Computed values

According to LAK on r²SCAN geometries, an O atom (bonded to 2 In and 2 Zn; 2.98 Å from the defect) at an O vacancy holding two H (charge 0; as two H on metals; the missing O was bonded to 2 In, 1 Ga and 1 Zn; nearest metals Zn at 2.0 Å, Ga at 2.4 Å, In at 2.5 Å, In at 2.5 Å and Ga at 3.3 Å) in low-density a-InGaZnO₄ (ρ = 4.75 g/cm³) (remark: such values missed their lab check; a learned potential made the glass) has an electric quadrupole coupling constant C_Q of the O-17 nucleus of 2.81 MHz.